Computed values

We ran PBEsol (partly with r2SCAN force constants) + T-matrix on oxygen-site carbon in α-Al2O3 (charge +4, C relaxed off the site, like an interstitial beside a vacancy) (remark: not checked against measurements; the defect's scattering is probably a little low; a charged defect's resonance can depend on the cell's size) and found that its lowest resonance frequency in phonon scattering from the phase shifts, including broad resonances is 4.6 THz.
We ran rev-vdW-DF2 on r2SCAN+rVV10 geometries on a single silicon atom on a perfect, unsupported monolayer of hexagonal BN (remark: r2SCAN+rVV10 missed the one such barrier measured; bonds of the sheet break open; partly strain, at r2SCAN+rVV10's lattice constant) and found that its ΔE from the free atom to the saddle point for through-sheet diffusion is 4.35 eV.
When the etch step CH2F2(g) → CH2F (on 1 O) + F (on 2 In) (CH2F2 breaking its C-F bond) on bare (111) surface of cubic bixbyite In2O3 (1.78 nm² cell) is calculated with HSE06-D3(BJ)//r2SCAN+rVV10 (remark: not checked against measurements), the energy of adsorption before reaction (negative = favourable) is -0.59 eV and the product energy relative to the separated reactants is -2.05 eV.
When a surface Si atom (bonded to 4 Ni, and to N of the adsorbate; level with the adsorbate-free surface's top heavy atom) beside intact adsorbed pyrrole on bare Pnma-NiSi(010) (shortest cell edge along b) (coverage 0.89 per nm²) is calculated with PBEsol ΔSCF on r2SCAN+rVV10 geometries (remark: its lab check passed, but had no case like this; the thin slab distorts; the surface is metastable, as it has a lower form), the binding energy of the Si 2p3/2 photoemission line (zero at the Fermi level, calibrated using one measured line) is 100.00 eV and the Si 2p3/2 core-level shift with respect to the substrate line is 0.24 eV.
When a wurtzite-phase Al0.67Sc0.33N (0001) layer between two grounded Ru (0001) contacts (8 cation planes thick, ordered alloy with zigzag chains of the rarer cation, hcp Ru strained to fit the film, abrupt single-domain model, with 1/3 N added for each outermost cation at its top interface, polarized toward the top interface) is calculated with r2SCAN+rVV10 (remark: the same calculation in HSE06 missed its lab check), the electron barrier height for polarization directed away from the interface is 1.41 eV, the Schottky barrier for electrons ΦBn (P toward the contact) is 1.90 eV, the hole Schottky barrier height with polarization pointing away from the interface is 1.92 eV and the p-type Schottky barrier with polarisation pointing towards the interface is 1.43 eV.
We ran DD-PBE0 on fluorine substituting for oxygen in amorphous gallium zinc oxide with Ga:Zn = 5:1 (at an O site originally bonded to Ga at 1.81 Å, Ga at 1.92 Å, Zn at 2.02 Å) (remark: a learned potential made the glass; not checked against measurements; one site in one model) and found that its Fermi level, counted upwards from the conduction band minimum, at which the ion takes two electrons and parts into a neutral O vacancy and a distant ion (charge +1) is -0.44 eV.
We ran r2SCAN+rVV10 on polar Pca2₁ HfO2 with anion-site C at 1.56% and charge-compensating O vacancies at 1.56% of the O sites (stress-free, Hf32CO62 cell) and found that its cell volume divided by the number of cation sites is 33.23 Å3 and its average polar distortion amplitude per anion, measured from the fluorite positions is 0.253 Å.
When Ga on Au's site at the 1/2⟨110⟩ 60° dislocation in Au (Fm-3m) (Burgers vector 1/2⟨110⟩, line along ⟨110⟩, glide plane (111), one defect per 8.7 Å of line) is calculated with DFT-PBEsol (remark: the same calculation in r2SCAN missed its lab check in other metals), the defect–dislocation interaction energy, with attraction counted as positive is 0.18 eV.